The neutral C interstitial (C(i)) in Ba3Pt7Sn2 (space group C2/m, no. 12) (periodic cell with 36 atoms) was studied in DFT-r2SCAN, where its maximum atomic displacement in the host lattice equals 0.251 angstrom.

Within DFT-HSE06, the (10-10) surface plane of Na3Ba3As2Bi (space group P-62m, no. 189) (t_film = 14.2 Å) is found to have a calculated smallest valence-to-conduction band gap at the same k-point of 0.723 eV.

O-site Cl (Cl(O)) in fluorite PuO2 (on 1 of 16 sublattice sites) was studied in DFT-PBEsol (remark: doubtful), where its energy of substitution equals 4.3 eV.

Within DFT-PBEsol, MoSn5 (space group I4/mcm) is found to have a ΔEf of 0.0 eV atom⁻¹.

The (1 1 0) surface plane of Fe5Pt3PdNi (space group P4mm, no. 99) (t_film = 5.6 Å) was studied in DFT-r2SCAN, where its net spin moment equals 1.9 μB/atom.

The (10-10) surface of ZrIrP (space group P-62m) (5.5 Å film) was studied in rev-vdW-DF2, where its WF equals 3.8 eV.

Ti6RuCu5 (space group Cmm2, no. 35) was studied in DFT-r2SCAN, where its N(E) within ~0.4 eV of EF equals 0.745 states/eV per atom.

A neutral Mn vacancy (V(Mn)) in a sheet of MnAsS4 (36-atom supercell, referenced to the pure elements) was studied in DFT-PBEsol, where its formation energy equals 4.7 eV.